crystal, symmetry, theory, calculated band gap E_g [eV]
Sc6BiSb5, C2/m, HSE06, 0.00
ZrAsTe, Immm, HSE06, 0.00